Calculated properties

one W atom on free-standing pristine monolayer 1H-MoS2, at 2% biaxial tension | RPBE on r²SCAN+rVV10 geometries (remark: the same calculation in r2SCAN+rVV10 missed its lab check) | energy of the transition state for crossing the sheet, with the free atom as zero: -1.53 eV